Simulation summary

WNbNaB₆ (R3m) / DFT (r2SCAN) / volumetric mass density: 7.46 g/cm3 / cohesive energy Ec: 6.23 eV per atom / total DOS at the Fermi energy: 0.08 per eV per atom
SnCN₂ (R3̄m) / DFT (r2SCAN) / total magnetic moment per atom: 0.0 μ_B/atom